Computed values

r2SCAN predicts that Cs2ZnSi (Cmcm) (remark: doubtful: it includes the strain energy of another functional's geometry) has a formation energy of -0.1 eV/atom. PBEsol gives AgZnCdTlS4 (Aem2) a formation energy of -0.4 eV/atom. HSE06 predicts that IrNi3Cu4 (Cmm2) (remark: doubtful) has a formation energy of 0.0 eV/atom. AM05 gives BaMg2Ag3 (P4/mmm) (remark: doubtful: it includes the strain energy of another functional's geometry) a formation energy of -0.1 eV/atom. PBEsol gives Cd3Zn5S4Se4 (P3m1) a formation energy of -0.7 eV/atom. PBEsol gives MgSc2SnO6 (P-6m2) a formation energy of -2.7 eV/atom. r2SCAN gives MgZnSi (P6_3/mmc) a formation energy of 0.0 eV/atom. HSE06 gives PbGa2 (I4/mmm) a formation energy of 0.1 eV/atom. LDA gives OsTlBr6 (R-3m) (remark: doubtful: it includes the strain energy of another functional's geometry) a formation energy of -0.8 eV/atom. PET-OMat-S (machine-learned potential) predicts that Co4LiIn3 (P4/mmm) has a formation energy of 0.2 eV/atom. optB86b-vdW predicts that VCo6Ge6 (P6/mmm) (remark: doubtful: it includes the strain energy of another functional's geometry) has a formation energy of -0.2 eV/atom. r2SCAN predicts that MgGeTeO6 (P312) has a formation energy of -1.9 eV/atom.